Au2Ba3 (P-3m1, no. 164) was studied in r²SCAN, where its spectral reflectance R(λ) at 450 nm equals 32 %, its spectral reflectance R(λ) at 550 nm equals 57 %, its spectral reflectance R(λ) at 633 nm equals 60 % and its spectral reflectance R(λ) at 650 nm equals 63 %. Within r²SCAN, Ga2Zn9Mg3 (Immm, no. 71) is found to have a spectral reflectance R(λ) at 450 nm of 80 %, a spectral reflectance R(λ) at 550 nm of 80 %, a spectral reflectance R(λ) at 633 nm of 77 % and a spectral reflectance R(λ) at 650 nm of 77 %. BiZr5 (P-62m, no. 189) was studied in r²SCAN, where its spectral reflectance R(λ) at 450 nm equals 58 %, its spectral reflectance R(λ) at 550 nm equals 57 %, its spectral reflectance R(λ) at 633 nm equals 61 % and its spectral reflectance R(λ) at 650 nm equals 61 %. Cd2YbSb2 (P-3m1, no. 164) was studied in r2SCAN+rVV10, where its spectral reflectance R(λ) at 450 nm equals 48 %, its spectral reflectance R(λ) at 550 nm equals 44 %, its spectral reflectance R(λ) at 633 nm equals 39 % and its spectral reflectance R(λ) at 650 nm equals 38 %. Within r²SCAN, ZrZn2Sn (P4/mmm) is found to have a spectral reflectance R(λ) at 450 nm of 55 %, a spectral reflectance R(λ) at 550 nm of 54 %, a spectral reflectance R(λ) at 633 nm of 52 % and a spectral reflectance R(λ) at 650 nm of 52 %. Within r²SCAN, CuCoSb2 (P-3m1, no. 164) is found to have a spectral reflectance R(λ) at 450 nm of 49 %, a spectral reflectance R(λ) at 550 nm of 53 %, a spectral reflectance R(λ) at 633 nm of 59 % and a spectral reflectance R(λ) at 650 nm of 60 %. ZrHf4C4 (I4/m, no. 87) was studied in r²SCAN, where its spectral reflectance R(λ) at 450 nm equals 41 %, its spectral reflectance R(λ) at 550 nm equals 47 %, its spectral reflectance R(λ) at 633 nm equals 49 % and its spectral reflectance R(λ) at 650 nm equals 49 %. ZrZnIn (Cmmm) was studied in r²SCAN, where its spectral reflectance R(λ) at 450 nm equals 46 %, its spectral reflectance R(λ) at 550 nm equals 46 %, its spectral reflectance R(λ) at 633 nm equals 45 % and its spectral reflectance R(λ) at 650 nm equals 46 %. Y4La (I4/m, no. 87) was studied in r²SCAN, where its spectral reflectance R(λ) at 450 nm equals 54 %, its spectral reflectance R(λ) at 550 nm equals 58 %, its spectral reflectance R(λ) at 633 nm equals 58 % and its spectral reflectance R(λ) at 650 nm equals 59 %. Within r²SCAN, AlZn2CuY4 (R-3m, no. 166) is found to have a spectral reflectance R(λ) at 450 nm of 49 %, a spectral reflectance R(λ) at 550 nm of 49 %, a spectral reflectance R(λ) at 633 nm of 49 % and a spectral reflectance R(λ) at 650 nm of 49 %. Within r²SCAN, Ga6CuY (P4/mmm, no. 123) is found to have a spectral reflectance R(λ) at 450 nm of 64 %, a spectral reflectance R(λ) at 550 nm of 61 %, a spectral reflectance R(λ) at 633 nm of 62 % and a spectral reflectance R(λ) at 650 nm of 62 %. IrCrO4 (Cmmm, no. 65) was studied in r2SCAN+U, where its spectral reflectance R(λ) at 450 nm equals 19 %, its spectral reflectance R(λ) at 550 nm equals 17 %, its spectral reflectance R(λ) at 633 nm equals 25 % and its spectral reflectance R(λ) at 650 nm equals 25 %. Ga16Pt3Y4 (P4/mmm, no. 123) was studied in r²SCAN, where its spectral reflectance R(λ) at 450 nm equals 60 %, its spectral reflectance R(λ) at 550 nm equals 60 %, its spectral reflectance R(λ) at 633 nm equals 62 % and its spectral reflectance R(λ) at 650 nm equals 62 %. CoGe4 (P3121) was studied in r²SCAN, where its spectral reflectance R(λ) at 450 nm equals 63 %, its spectral reflectance R(λ) at 550 nm equals 63 %, its spectral reflectance R(λ) at 633 nm equals 62 % and its spectral reflectance R(λ) at 650 nm equals 62 %. MgZr2Ta (Pmmm) was studied in r²SCAN, where its spectral reflectance R(λ) at 450 nm equals 55 %, its spectral reflectance R(λ) at 550 nm equals 58 %, its spectral reflectance R(λ) at 633 nm equals 58 % and its spectral reflectance R(λ) at 650 nm equals 59 %. Within r²SCAN, Y2Ir2Si (C2/c) is found to have a spectral reflectance R(λ) at 450 nm of 42 %, a spectral reflectance R(λ) at 550 nm of 42 %, a spectral reflectance R(λ) at 633 nm of 49 % and a spectral reflectance R(λ) at 650 nm of 50 %. Within r²SCAN, Mg15In4Ga (P4/mmm) is found to have a spectral reflectance R(λ) at 450 nm of 82 %, a spectral reflectance R(λ) at 550 nm of 80 %, a spectral reflectance R(λ) at 633 nm of 84 % and a spectral reflectance R(λ) at 650 nm of 84 %. YIr3Ge2 (P6/mmm) was studied in r²SCAN, where its spectral reflectance R(λ) at 450 nm equals 41 %, its spectral reflectance R(λ) at 550 nm equals 62 %, its spectral reflectance R(λ) at 633 nm equals 67 % and its spectral reflectance R(λ) at 650 nm equals 67 %. Ni4MgP2 (P4_2/mnm, no. 136) was studied in r²SCAN, where its spectral reflectance R(λ) at 450 nm equals 41 %, its spectral reflectance R(λ) at 550 nm equals 54 %, its spectral reflectance R(λ) at 633 nm equals 58 % and its spectral reflectance R(λ) at 650 nm equals 59 %. NaCl-type ZrAs was studied in r²SCAN, where its spectral reflectance R(λ) at 450 nm equals 41 %, its spectral reflectance R(λ) at 550 nm equals 39 %, its spectral reflectance R(λ) at 633 nm equals 35 % and its spectral reflectance R(λ) at 650 nm equals 35 %. PtY4AsS2 (P2/m, no. 10) was studied in r²SCAN, where its spectral reflectance R(λ) at 450 nm equals 29 %, its spectral reflectance R(λ) at 550 nm equals 30 %, its spectral reflectance R(λ) at 633 nm equals 22 % and its spectral reflectance R(λ) at 650 nm equals 21 %. Au2Tm (I4/mmm, no. 139) was studied in r²SCAN, where its spectral reflectance R(λ) at 450 nm equals 39 %, its spectral reflectance R(λ) at 550 nm equals 60 %, its spectral reflectance R(λ) at 633 nm equals 55 % and its spectral reflectance R(λ) at 650 nm equals 54 %. Within r²SCAN, Zn2Cu5Ge (I4/mmm, no. 139) is found to have a spectral reflectance R(λ) at 450 nm of 52 %, a spectral reflectance R(λ) at 550 nm of 70 %, a spectral reflectance R(λ) at 633 nm of 72 % and a spectral reflectance R(λ) at 650 nm of 72 %. ZnIr5Y6 (Immm, no. 71) was studied in r²SCAN, where its spectral reflectance R(λ) at 450 nm equals 35 %, its spectral reflectance R(λ) at 550 nm equals 45 %, its spectral reflectance R(λ) at 633 nm equals 59 % and its spectral reflectance R(λ) at 650 nm equals 61 %. Within r²SCAN, La2CoRuSi2 (P-4m2) is found to have a spectral reflectance R(λ) at 450 nm of 45 %, a spectral reflectance R(λ) at 550 nm of 47 %, a spectral reflectance R(λ) at 633 nm of 46 % and a spectral reflectance R(λ) at 650 nm of 46 %. Within r²SCAN, GaSc6P2Se3 (C2/m, no. 12) is found to have a spectral reflectance R(λ) at 450 nm of 32 %, a spectral reflectance R(λ) at 550 nm of 33 %, a spectral reflectance R(λ) at 633 nm of 37 % and a spectral reflectance R(λ) at 650 nm of 37 %. Zn2Pd2Y (P2_1/m, no. 11) was studied in r²SCAN, where its spectral reflectance R(λ) at 450 nm equals 41 %, its spectral reflectance R(λ) at 550 nm equals 50 %, its spectral reflectance R(λ) at 633 nm equals 61 % and its spectral reflectance R(λ) at 650 nm equals 63 %. Within r²SCAN, ZnZr5Si3 (P6_3/mcm, no. 193) is found to have a spectral reflectance R(λ) at 450 nm of 47 %, a spectral reflectance R(λ) at 550 nm of 51 %, a spectral reflectance R(λ) at 633 nm of 50 % and a spectral reflectance R(λ) at 650 nm of 49 %. PdAsS (P2_13, no. 198) was studied in r²SCAN, where its spectral reflectance R(λ) at 450 nm equals 44 %, its spectral reflectance R(λ) at 550 nm equals 36 %, its spectral reflectance R(λ) at 633 nm equals 45 % and its spectral reflectance R(λ) at 650 nm equals 46 %. RhTl3O3 (P2_1/m, no. 11) was studied in r2SCAN+rVV10, where its spectral reflectance R(λ) at 450 nm equals 32 %, its spectral reflectance R(λ) at 550 nm equals 31 %, its spectral reflectance R(λ) at 633 nm equals 31 % and its spectral reflectance R(λ) at 650 nm equals 31 %. Within r²SCAN, TiPo (P6_3/mmc, no. 194) is found to have a spectral reflectance R(λ) at 450 nm of 32 %, a spectral reflectance R(λ) at 550 nm of 32 %, a spectral reflectance R(λ) at 633 nm of 32 % and a spectral reflectance R(λ) at 650 nm of 32 %. Within r²SCAN, AlRuNiZr (F-43m, no. 216) is found to have a spectral reflectance R(λ) at 450 nm of 47 %, a spectral reflectance R(λ) at 550 nm of 44 %, a spectral reflectance R(λ) at 633 nm of 44 % and a spectral reflectance R(λ) at 650 nm of 45 %.